Within DFT-PBEsol, ScYO₂S (P4mm, No. 99) is found to have a formation energy of -3.18 eV/atom.
KRbSb₂S₄ (C2, No. 5) was studied in MS2 (remark: doubtful: it includes the strain energy of another functional's geometry), where its formation energy equals -0.79 eV/atom.
Within DFT-r2SCAN, In₂NiZr₆ (P6̄2m, No. 189) is found to have a formation energy of -0.33 eV/atom.
SnInCu₁₀ (C2/m, No. 12) was studied in PET-OMat-S (machine-learned potential), where its formation energy equals 0.03 eV/atom.
WYMgCaO₆ (Cm, No. 8) was studied in TM, where its formation energy equals -2.72 eV/atom.
Within PET-MAD-S 1.6 (machine-learned potential), Ga₃In₃Sb₂P₄ (Cm, No. 8) is found to have a formation energy of -0.30 eV/atom.
BeK₂Cs₂Sb₂ (R3̄m, No. 166) was studied in DFT-r2SCAN, where its formation energy equals -0.49 eV/atom.
Y₄Ba₃O₉ (R3̄, No. 148) was studied in DFT-PBEsol, where its formation energy equals -3.27 eV/atom.